First-principles data

Q: What does PBE+D3(BJ) give for trigonal InAl<sub>2</sub>P<sub>2</sub>As (space group P3m1, trigonal)?
A: The calculated widest gap near the Fermi level is 1.427 eV and the calculated gap between filled and empty levels is 1.427 eV.